Calculated properties

F-doped GaN (P63mc, 6.25% of N sites substituted, 2.7×10²¹ cm⁻³) (periodic array of neutral dopants, at the undoped r2SCAN lattice, site symmetry m) was studied in r²SCAN (remark: not checked against measurements; another form is close in energy, and other methods may prefer it), where its mean F nearest-neighbour bond length equals 2.241 Å, its smallest interatomic separation between F and its nearest neighbors (NN) equals 1.915 Å, its largest distance from F to a nearest neighbor equals 2.868 Å, its distance of F from the ideal lattice position equals 1.12 Å, its average bond length of the replaced host atom before doping equals 1.948 Å and its average linear lattice expansion if the cell were free to relax equals 0.427 %.